Computed values

formula & case & functional & remark & principal ²⁹Si hyperfine value (smallest in size) [MHz] & principal ²⁹Si hyperfine value (middle in size) [MHz] & principal ²⁹Si hyperfine value (largest in size) [MHz] \\
\hline
Si & O at an interstitial site adjacent to S at a substitutional site, charge +1, spin 1/2, about C1 symmetry, nucleus: Si with 3 Si at 2.31 to 2.32 Å, with the most spin & DFT-HSE06 & the isotropic part lacks core polarization & -132 & -132 & -291 \\